DFT results

## wurtzite Al0.67Sc0.33N containing 8.33 at.% yttrium relative to total cations, (0001) growth plane, -3% biaxial strain, disorder represented by a single quasi-random Al28Sc16Y4N48 supercell
r2SCAN+rVV10 results
remark: this method missed its lab check
thickness-mode electromechanical coupling coefficient kt²: 9.7 %

## wurtzite Al0.67Sc0.33N with Ga on 25% of the cation sites, stress-free, one quasi-random Al20Sc16Ga12N48 cell
r2SCAN results
remark: the same calculation in r2SCAN+rVV10 missed its lab check
thickness-mode electromechanical coupling coefficient kt²: 14.6 %

## wurtzite Al0.75Sc0.25N containing 16.7 at.% gallium relative to total cations, (0001) growth plane, +2% biaxial strain, disorder represented by a single quasi-random Al28Sc12Ga8N48 supercell
r2SCAN results
remark: the same calculation in r2SCAN+rVV10 missed its lab check
thickness-mode electromechanical coupling coefficient kt²: 19.9 %

## Zn/Ta co-substituted wurtzite AlN with cation-site fractions of 4.17% Zn and 2.08% Ta, zero pressure, one Al45Zn2TaN48 SQS
r2SCAN+rVV10 results
remark: this method missed its lab check
thickness-mode electromechanical coupling coefficient kt²: 7.2 %